DFT results

SnAl2Mn3 in Cmmm, no. 65 by DFT-HSE06 => average DOS within approximately ±0.2 eV of the Fermi level 0.409 states/eV per atom, spin polarization around the Fermi energy -56.96 %, max. atomic spin moment ms 3.557 μ_B
ZnPd2Li in Fm-3m, no. 225 by optB88-vdW => average DOS within approximately ±0.2 eV of the Fermi level 0.179 states/eV per atom, mean carrier speed at the Fermi energy 10.25 10⁵ m/s
beta-Cr2N in P-31m, +3% uniaxial strain along [1-100], other dimensions held by LAK => average DOS within approximately ±0.2 eV of the Fermi level 0.983 states/eV per atom
In4SrGe3 in P4/mmm, no. 123 by DFT (LDA) => average DOS within approximately ±0.2 eV of the Fermi level 0.464 states/eV per atom